Simulation summary

compound  symmetry  method  remark  bulk/shear modulus ratio  longitudinal sound velocity [km/s]  transverse acoustic velocity [km/s]  v_m [km/s]  Debye temperature (Θ_D) [K]  glass limit of κ_lat [W/(m K)]
samarium sesquitelluride (Sm₂Te₃)  Pnma  r2SCAN+rVV10  -  1.89  3.66  2.04  2.27  214  0.43
Ga₉Ag₂Ca₃  Immm  DFT-r2SCAN  metallic, and in good metals electrons carry most of the heat  1.51  4.59  2.72  3.01  335  0.78
Pd₇La  Fm3̄m  DFT-r2SCAN  metallic, and in good metals electrons carry most of the heat  3.74  4.22  1.88  2.12  247  0.68
IrRhFe₄  C2/m  DFT-r2SCAN  metallic, and in good metals electrons carry most of the heat  2.15  5.54  2.97  3.32  421  1.2
C₂₀H₂₄F₆N₆O₂Si  P1̄  r2SCAN+rVV10  -  2.84  3.99  1.95  2.19  318  1.0
PtAgF₅  C2/c  DFT-r2SCAN  -  2.71  3.05  1.52  1.70  202  0.54
Ni7Pt3  C2/m  DFT-r2SCAN  metallic, and in good metals electrons carry most of the heat  2.38  5.06  2.63  2.94  381  1.1
Sc2TiRh5B2  P4/mbm  DFT-r2SCAN  metallic, and in good metals electrons carry most of the heat  2.01  6.53  3.57  3.98  499  1.3